Simulation summary

When PbNiLa₄Sb₃ (Immm) is calculated with r2SCAN, the magnetic moment is 0.00 Bohr magnetons per atom. We ran r2SCAN on NaNO₃ (C222₁) and found that its magnetic moment is 0.00 Bohr magnetons per atom. We ran r2SCAN on Mn4Sb3As (P63/mmc) and found that its magnetic moment is 1.87 Bohr magnetons per atom. We ran r2SCAN on Zn₃Pt₂Li₂Na (R3m) and found that its magnetic moment is 0.00 Bohr magnetons per atom. We ran r2SCAN on BeCu₂SiSe₄ (I-42m) and found that its magnetic moment is 0.00 Bohr magnetons per atom. When CrO (C2) is calculated with r2SCAN+U, the magnetic moment is 0.00 Bohr magnetons per atom. We ran r2SCAN+rVV10 on InAc₂Se₄Cl (C2/m) and found that its magnetic moment is 0.00 Bohr magnetons per atom. We ran r2SCAN on VMn₂O₆ (P4₂/mnm) and found that its magnetic moment is 0.00 Bohr magnetons per atom.